Calculated properties

Q: What does DFT (r2SCAN) give for AgPtInO4 [Imma]?
A: The average Bader charge of Ag is 0.69 e, the average Bader charge of Pt is 1.56 e, the average Bader charge of In is 1.92 e and the average Bader charge of O is -1.04 e.